Au2NpGe2 (I4/mmm, No. 139) by DFT (PBEsol) (remark: not the ground state) → E_form -0.05 eV per atom
C4H8N10O8 (P-1, No. 2) by r2SCAN+D3(BJ) (remark: doubtful) → harmonic mean of the directional hole effective masses 6.792 m₀
triclinic Mo2Ag2O7, +2% (100) biaxial strain, out-of-plane dimension fixed by r2SCAN meta-GGA → total energy per atom referenced to zero strain 4.508 meV per atom, mean biaxial stress (tension positive) 2.533 GPa
MnMoTa2 (Fm-3m, No. 225) by MN15-L → density of states N(E) averaged over approximately E_F ± 0.2 eV 0.718 states/eV per atom, average band velocity magnitude at E_F 4.481 10⁵ m/s
AlGa3NAs3 (R3m, No. 160) by HSE06 hybrid DFT → density of states N(E) averaged over approximately E_F ± 0.2 eV 0.042 states/eV per atom
Cu2O (P42/mnm, No. 136) by HSE06 hybrid DFT (remark: doubtful: it includes the strain energy of another functional's geometry) → E_form -0.25 eV per atom [experiment: Cu2O (Pn-3m): formation enthalpy = -40 kcal/mol]
Lu3PBi2 (P-3m1, No. 164), (0001)-plane biaxial strain: -1.5% by DFT (PBEsol) → density of states N(E) averaged over approximately E_F ± 0.2 eV 0.271 states/eV per atom, total energy per atom referenced to zero strain 3.731 meV per atom, mean biaxial stress (tension positive) -1.498 GPa
Nb2TaSi2 (P4/mbm, No. 127) by r2SCAN meta-GGA → cell length a 6.707 Å, lattice parameter c 3.503 Å, ρ_calc 8.914 g cm⁻³, nearest-neighbor distance averaged over all atoms 2.531 Å, shortest bond length from Si to its first coordination sphere 2.419 Å, first-shell Si bond distance (max.) 2.680 Å